DFT results

Q: What does optB88-vdW give for Ag2Au2TeSe [Cmm2] (remark: doubtful: the cell and its end members may not have kept one structure)?
A: The energy of mixing from Ag4TeSe and Au4TeSe in the P4mm structure is -36.27 meV/atom.